Simulation summary

Q: What does r²SCAN+rVV10 give for KCdAs (#129)?
A: The energy offset between the first and second valence bands is 0.00 eV.

Task: estimate the r²SCAN+U result for Ba2CuZnMn2F14 (C2/c).
Answer: spontaneous magnetization 0.31 T